{"compound": "amorphous InGaZnO4", "system": "O atom (bonded to 1 In, 1 Ga and 1 Zn; 3.75 Å from the defect) at interstitial H (charge -1; as a hydroxyl; nearest metals Zn at 2.4 Å, Zn at 2.5 Å, Zn at 2.6 Å, In at 2.6 Å and Ga at 2.8 Å)", "method": "HSE06 on r2SCAN geometries", "remark": "such values missed their lab check; a learned potential made the glass; it may ionize in a larger cell; metals trap two of the electrons, and in HSE06 such forms are almost never as stable as charge +1; the sign means little, as η is near 1", "C_Q (e²qQ/h) of ¹⁷O [MHz]": -5.26}